Simulation summary

Compound; Space group; System; Method; Remark; Result
MgPt6Bi; P4/mmm; neutral Bi vacancy, 32-atom cell, from the pure elements; PBEsol; -; ΔEf 1.73 eV
BaHfAs2O8; P-3, No. 147; -; TPSS; doubtful: it includes the strain energy of another functional's geometry; formation enthalpy -2.21 eV/atom
AuAg2; Fddd; -; r2SCAN; -; electronic density of states near the Fermi level (within about 0.4 eV) 0.272 states/eV per atom
MgSbSe2I; C2/m, No. 12; -; GW (G0W0@PBEsol); -; theoretical bandgap energy 1.98 eV
CsRbTl2I4; P2/m, No. 10; -; LDA; -; "theoretical largest gap near EF 2.723 eV; theoretical E_LUMO − E_HOMO 2.723 eV"
NbVMo3; Cmcm, No. 63; (001) slab, 4.4 Å film; r²SCAN+D3(BJ)-ATM; -; electronic density of states near the Fermi level (within about 0.2 eV) 1.068 states/eV per atom
Pb4S2SeTe; C2/m; (100) surface, 7.0 Å film; r2SCAN; -; γ_surf 0.59 J m⁻²
WPt5; R32, No. 155; (10-10) slab, 5.5 Å film; PBEsol; -; "average distance from each atom to its closest neighbor 2.536 angstrom; film thickness t from the outermost nuclear positions 4.315 angstrom; shortest nearest-neighbor distance 2.422 angstrom"
Na4OI2; I4/mmm; (100) surface, 9.3 Å film; HISS; doubtful: it includes the strain energy of another functional's geometry; γ_surf 0.27 J m⁻²
K2AgVCl6; P-3m1, No. 164; -; r2SCAN; doubtful: the run may have ended in a false, metastable or unconverged electronic or spin state; theoretical bandgap energy 0.00 eV
barium yttrium oxide; Fd-3m, No. 227; Ca substitutional on Ba, 1 in 8; HSE06; -; "theoretical largest gap near EF 4.904 eV; theoretical E_LUMO − E_HOMO 4.904 eV"
CaTi2O4; Cmcm, No. 63; Cl substitutional on O (next to 2 Ca and 3 Ti), 1 in 24; r²SCAN+rVV10; -; electronic density of states near the Fermi level (within about 0.4 eV) 0.421 states/eV per atom
Al2Ga2PAs2Sb; P1, No. 1; -; HSE06; -; formation enthalpy -0.46 eV/atom
ilmenite-type zinc metagermanate; -; (10-11) slab, 12.4 Å film; PBEsol; -; E_vac − E_CBM 5.41 eV
Ni4Cu; C2/m, No. 12; -; r2SCAN; -; magnetic moment 0.53 μB per atom
Cr3As; Pm-3n, No. 223; -; HSE06; -; electronic density of states near the Fermi level (within about 0.4 eV) 0.536 states/eV per atom